{"formula": "C on O's site with added F near the interface of amorphous SiO2 on amorphous InGaZnO4 (model 2)", "case": "3.7 Å into the amorphous InGaZnO4 from interface 1", "xc": "DFT (r2SCAN)", "remark": "one site in one model; includes a wider rearrangement of the stack; an unsure charge correction; not checked against measurements", "passivation energy with respect to molecular F₂ for EF at midgap of amorphous InGaZnO₄ (exothermic < 0) [eV]": -3.61, "ΔE_pass for HF → passivated defect + 1/2 H₂, EF at midgap of a-InGaZnO₄ (negative = exothermic) [eV]": -0.79}